Calculated properties

HSE06 hybrid DFT run on wurtzite AlN [P63mc], Ti on Al's site next to interstitial H, in its lowest form at each charge (remark: not checked against measurements) finished: change in formation energy at a hydrostatic volume change of -1.5% (charge -1, Fermi level at the valence band top) = 168 meV, change in formation energy at a hydrostatic volume change of +1.5% (charge -1, Fermi level at the valence band top) = -166 meV, change in formation energy at -2% biaxial strain in the (001) plane (charge -1, Fermi level at the valence band top) = 490 meV, change in formation energy at +2% biaxial strain in the (001) plane (charge -1, Fermi level at the valence band top) = -534 meV, change in formation energy at -1% strain under uniaxial stress along [100] in the most favourable orientation (charge -1, Fermi level at the valence band top) = 95 meV, change in formation energy at +1% strain under uniaxial stress along [100] in the most favourable orientation (charge -1, Fermi level at the valence band top) = -96 meV
HSE06 hybrid DFT run on 3C-silicon carbide, point defect B_C, most stable configuration of each charge state (remark: the spin is unsure; not checked against measurements) finished: change in formation energy at a hydrostatic volume change of -1.5% (charge +1, Fermi level at the valence band top) = 102 meV, change in formation energy at a hydrostatic volume change of +1.5% (charge +1, Fermi level at the valence band top) = -101 meV, change in formation energy at -2% biaxial strain in the (001) plane in the most favourable orientation (charge +1, Fermi level at the valence band top) = 71 meV, change in formation energy at -1% strain under uniaxial stress along [110] in the most favourable orientation (charge +1, Fermi level at the valence band top) = 81 meV, change in formation energy at +1% strain under uniaxial stress along [110] in the most favourable orientation (charge +1, Fermi level at the valence band top) = -53 meV
HSE06 hybrid DFT run on c-silicon, point defect Nb_i, most stable configuration of each charge state (remark: the spin is unsure) finished: change in formation energy at a hydrostatic volume change of -1.5% (charge +1, Fermi level at the valence band top) = 91 meV, change in formation energy at a hydrostatic volume change of +1.5% (charge +1, Fermi level at the valence band top) = -86 meV, change in formation energy at -2% biaxial strain in the (001) plane in the most favourable orientation (charge +1, Fermi level at the valence band top) = 230 meV, change in formation energy at +2% biaxial strain in the (001) plane in the most favourable orientation (charge +1, Fermi level at the valence band top) = 8 meV, change in formation energy at -1% strain under uniaxial stress along [110] in the most favourable orientation (charge +1, Fermi level at the valence band top) = 106 meV, change in formation energy at +1% strain under uniaxial stress along [110] in the most favourable orientation (charge +1, Fermi level at the valence band top) = 2 meV
HSE06 hybrid DFT run on wurtzite GaN [P63mc], Sr on Ga's site, in its lowest form at each charge (remark: not checked against measurements) finished: change in formation energy at a hydrostatic volume change of -1.5% (charge -1, Fermi level at the valence band top) = 295 meV, change in formation energy at a hydrostatic volume change of +1.5% (charge -1, Fermi level at the valence band top) = -289 meV, change in formation energy at -2% biaxial strain in the (001) plane (charge -1, Fermi level at the valence band top) = 574 meV, change in formation energy at +2% biaxial strain in the (001) plane (charge -1, Fermi level at the valence band top) = -758 meV, change in formation energy at -1% strain under uniaxial stress along [100] in the most favourable orientation (charge -1, Fermi level at the valence band top) = 61 meV, change in formation energy at +1% strain under uniaxial stress along [100] in the most favourable orientation (charge -1, Fermi level at the valence band top) = -142 meV